Calculated properties

According to r2SCAN meta-GGA, Li7In2 (P-3m1) has a formation energy of -0.26 eV per atom.
According to r2SCAN meta-GGA, K2Zn3F8 (C2/m) has a formation energy of -2.73 eV per atom.
According to r2SCAN meta-GGA, Pt4Pd2Y2Si (I4/mmm, no. 139) has a formation energy of -1.03 eV per atom.
At the r2SCAN meta-GGA level, Ag3MgSr4 (Pmm2, no. 25) shows a formation energy of -0.21 eV per atom.
At the r2SCAN meta-GGA level, CoFe5 (P4/mmm, no. 123) shows a formation energy of -0.09 eV per atom.
According to r2SCAN meta-GGA, Co2FeScC (P4/mmm, no. 123) has a formation energy of -0.12 eV per atom.
At the r2SCAN meta-GGA level, Rh6NbHf (P-6m2, no. 187) shows a formation energy of -0.65 eV per atom.
At the r2SCAN meta-GGA level, HoRh2Ge2 (I4/mmm) shows a formation energy of -0.95 eV per atom.